First-principles data

Within r2SCAN+rVV10, KTbGeS₄ (space group P2₁, monoclinic) is found to have an energy separation between the two highest valence bands of 0.07 eV.
Within r2SCAN+rVV10, Na₃Bi₂Cl₉ (space group P321, trigonal) is found to have an energy separation between the two highest valence bands of 0.89 eV.
Within r2SCAN+rVV10, HgSb4Se7 (space group P-3m1) is found to have an energy separation between the two highest valence bands of 0.29 eV.
Within r2SCAN+rVV10, CsRbNa₂S₂ (space group P4mm, tetragonal) is found to have an energy separation between the two highest valence bands of 0.00 eV.
Within r2SCAN+rVV10, C₂S₂Cl₄ (space group P2₁/c, monoclinic) is found to have an energy separation between the two highest valence bands of 0.00 eV.
BaCu₃InS₄ (space group Ama2, orthorhombic) was studied in r²SCAN, where its energy separation between the two highest valence bands equals 0.11 eV.
Within r2SCAN+rVV10, C10H4Br4N2 (space group Cc) is found to have an energy separation between the two highest valence bands of 0.00 eV.
PdSO₄ (palladium sulfate) (space group C2/c, monoclinic) was studied in r²SCAN, where its energy separation between the two highest valence bands equals 0.06 eV.
Within r2SCAN+rVV10, GaSF (space group P3m1, trigonal) is found to have an energy separation between the two highest valence bands of 0.00 eV.
Within r2SCAN+rVV10, C16H23N3O5 (space group P1) is found to have an energy separation between the two highest valence bands of 0.60 eV.
Within r²SCAN, tetragonal sodium alanate is found to have an energy separation between the two highest valence bands of 0.00 eV.
C₆H₁₆Br₂GeP₂ (space group C2/c, monoclinic) was studied in r2SCAN+rVV10, where its energy separation between the two highest valence bands equals 0.00 eV.
Within r²SCAN, Ba₂MgSeO₆ (space group Fm-3m, cubic) is found to have an energy separation between the two highest valence bands of 0.00 eV.
Within r²SCAN, YCuSnSeS₂ (space group Cmcm, orthorhombic) is found to have an energy separation between the two highest valence bands of 0.00 eV.
La₂P₃N₇ (space group C2/c, monoclinic) was studied in r²SCAN, where its energy separation between the two highest valence bands equals 0.01 eV.
Within r²SCAN, La₄Zr₃O₁₂ (space group P1, triclinic) is found to have an energy separation between the two highest valence bands of 0.02 eV.
Within r²SCAN, palmierite-type Ba₃Nb₂O₈ (space group R-3m, rhombohedral) is found to have an energy separation between the two highest valence bands of 0.00 eV.
Within r2SCAN+rVV10, Hg₂AsCl₂ (space group C2/m, monoclinic) is found to have an energy separation between the two highest valence bands of 0.00 eV.
Within r2SCAN+rVV10, CsK₂TeCl (space group Cmcm, orthorhombic) is found to have an energy separation between the two highest valence bands of 0.00 eV.
B4O5F2 (space group C2/m) was studied in r2SCAN+rVV10, where its energy separation between the two highest valence bands equals 0.41 eV.
Na₃Nd(BO₃)₂ (space group P2₁/c, monoclinic) was studied in r²SCAN, where its energy separation between the two highest valence bands equals 0.00 eV.
half-Heusler HfNiSi was studied in r²SCAN, where its energy separation between the two highest valence bands equals 0.00 eV.
Within r2SCAN+rVV10, Tl₂Y₂TiS₆ (space group C2/m, monoclinic) is found to have an energy separation between the two highest valence bands of 0.67 eV.
LaCuSnSe₃ (space group Cmcm, orthorhombic) was studied in r2SCAN+rVV10, where its energy separation between the two highest valence bands equals 0.00 eV.
Within r²SCAN, Cs2NiH4 (space group I4/mmm) is found to have an energy separation between the two highest valence bands of 0.24 eV.
Within r²SCAN, ZrP2O7 (space group P21/c) is found to have an energy separation between the two highest valence bands of 0.00 eV.
Ag₂SeBr₈ (space group P-1, triclinic) was studied in r2SCAN+rVV10, where its energy separation between the two highest valence bands equals 0.26 eV.
Within r2SCAN+rVV10, α-PbSnF4 (space group P4/nmm) is found to have an energy separation between the two highest valence bands of 0.33 eV.
hexagonal samarium trihydride (space group P-3c1, trigonal) was studied in r²SCAN, where its energy separation between the two highest valence bands equals 1.51 eV.
Within r2SCAN+rVV10, Ca₂Ga₂Se₂S₃ (space group P-3m1, trigonal) is found to have an energy separation between the two highest valence bands of 0.00 eV.
Li₂Pd₃O₄ (space group Immm, orthorhombic) was studied in r²SCAN, where its energy separation between the two highest valence bands equals 0.73 eV.
Within r2SCAN+rVV10, Tl₃GeTe₃ (space group P-1, triclinic) is found to have an energy separation between the two highest valence bands of 0.17 eV.